Computed values

r2SCAN meta-GGA predicts that an O vacancy with added NH near the interface of SiO2 on the polar faces of 4H-SiC (model 3) (0.8 Å into the amorphous SiO2 from interface 1, the Si face, (0001), of 4H-SiC against SiO2) (remark: one site in one model; one charge is only metastable; the passivant doesn't stay bonded at the defect; its rebonding leaves an atom further out short of a bond; the same calculation in HSE06 missed its lab check) has a transition level above valence band of 4H-SiC (+1/0) of -1.06 eV, a transition level above valence band of 4H-SiC (0/-1) of 3.19 eV and a transition level above valence band of 4H-SiC (-1/-2) of 2.76 eV.